According to r2SCAN, rutile TiO2 in P4_2/mnm, #136 has an energy relative to the anatase structure of 10.73 meV/atom. At the MACE-MPA-0 (machine-learned potential) level, stishovite (SiO2) in P4_2/mnm, #136 shows an energy relative to the anatase structure of -59.75 meV/atom.